DFT results

Q: What does DD-PBE0 on HSE06 geometries give for Va_Al–Zr_Al in AlN (charge -1, spin 1/2, about C1 symmetry, nucleus: Al with 4 N at 1.87 to 1.90 Å, 1.87 Å from the atom with the most spin) (remark: the sign means little, as η is near 1)?
A: The ²⁷Al quadrupolar coupling constant is 3.88 MHz.